Calculated properties

[r2SCAN+rVV10] cubic NiSi2(110) on a SiC(110) (F-43m) substrate: shortest nearest-neighbor distance across the interface = 1.91 Å, interface dipole Δ = -0.55 eV
[r2SCAN+rVV10] hexagonal Ho(10-11) on an orthorhombic P(010) substrate: shortest nearest-neighbor distance across the interface = 2.61 Å, interface dipole Δ = -1.30 eV
[r2SCAN+rVV10] cubic C(111) on a rhombohedral InF3(0001) substrate: shortest nearest-neighbor distance across the interface = 1.39 Å
[r2SCAN+rVV10] Pm-3m ScPd3(100) on Fd-3m ZnGa2O4(100): shortest nearest-neighbor distance across the interface = 1.91 Å, interface dipole Δ = -1.70 eV
[r2SCAN+rVV10] R-3m Bi(01-15) on Fm-3m CaTe(100): shortest nearest-neighbor distance across the interface = 3.30 Å, interface dipole Δ = 0.16 eV
[r2SCAN+rVV10] Pnma ZrGe(001) on P4/nmm LaOF(101): shortest nearest-neighbor distance across the interface = 2.04 Å, interface dipole Δ = 1.01 eV
[r2SCAN+rVV10] cubic RuAl(111) on an orthorhombic FeP2(010) substrate: shortest nearest-neighbor distance across the interface = 2.19 Å, interface dipole Δ = -0.58 eV
[r2SCAN+rVV10] orthorhombic Cr3C2(001) on a hexagonal SrIn2P2(0001) substrate: shortest nearest-neighbor distance across the interface = 2.61 Å, interface dipole Δ = 0.25 eV
[r2SCAN+rVV10] Pm-3m CoAl(100) on R-3m LiCoO2(10-14): shortest nearest-neighbor distance across the interface = 1.84 Å, interface dipole Δ = 0.99 eV
[r2SCAN+rVV10] cubic Nb3Ge(100) on a tetragonal MgSiAs2(001) substrate: shortest nearest-neighbor distance across the interface = 2.51 Å, interface dipole Δ = -0.92 eV
[r2SCAN+rVV10] cubic Ta(100) on a monoclinic Ag2SiS3(001) substrate: shortest nearest-neighbor distance across the interface = 2.46 Å, interface dipole Δ = -0.74 eV
[r2SCAN+rVV10] Cmcm Pd3Te2(010) on Pm-3m BaSnO3(110): shortest nearest-neighbor distance across the interface = 2.13 Å, interface dipole Δ = -0.20 eV
[r2SCAN+rVV10] monoclinic Pd7Se2(10-1) on a cubic CsPbF3(100) substrate: shortest nearest-neighbor distance across the interface = 2.17 Å, interface dipole Δ = 0.96 eV
[r2SCAN+rVV10] hexagonal BaAg5(0001) on a rhombohedral B(10-11) substrate: shortest nearest-neighbor distance across the interface = 2.28 Å
[r2SCAN+rVV10] hexagonal PdTe(10-10) on a rhombohedral CdCN2(01-12) substrate: shortest nearest-neighbor distance across the interface = 3.00 Å, interface dipole Δ = -0.01 eV
[r2SCAN+rVV10] orthorhombic Ir3Si4(100) on an orthorhombic BaB2Se6(001) substrate: shortest nearest-neighbor distance across the interface = 2.27 Å, interface dipole Δ = 0.27 eV
[r2SCAN+rVV10] orthorhombic NiSi(001) on an orthorhombic AgCu2PS4(110) substrate: shortest nearest-neighbor distance across the interface = 2.19 Å, interface dipole Δ = 0.20 eV
[r2SCAN+rVV10] Fm-3m HoAs(100) on Pmn21 Cu2CdSiSe4(010): shortest nearest-neighbor distance across the interface = 2.28 Å, interface dipole Δ = -0.29 eV
[r2SCAN+rVV10] hexagonal Y5Si3(10-10) on an orthorhombic Ca2SnO4(010) substrate: shortest nearest-neighbor distance across the interface = 2.07 Å, interface dipole Δ = -1.05 eV
[r2SCAN+rVV10] orthorhombic Co2Si(001) on a tetragonal AlInP2(100) [zincblende (110)] substrate: shortest nearest-neighbor distance across the interface = 2.15 Å, interface dipole Δ = -0.28 eV
[r2SCAN+rVV10] cubic PbSe(100) on a SiO2(001) (P4_12_12) substrate: shortest nearest-neighbor distance across the interface = 2.25 Å
[r2SCAN+rVV10] cubic TiIr3(110) on a cubic BAs(110) substrate: shortest nearest-neighbor distance across the interface = 2.06 Å, interface dipole Δ = -0.39 eV
[r2SCAN+rVV10] cubic Co2FeGa(111) on a hexagonal NiSb(0001) substrate: shortest nearest-neighbor distance across the interface = 2.41 Å, work function of Co2FeGa minus that of NiSb = -0.43 eV
[r2SCAN+rVV10] cubic Fe4N(100) on an orthorhombic Bi2GeO5(100) substrate: shortest nearest-neighbor distance across the interface = 1.84 Å, interface dipole Δ = -1.66 eV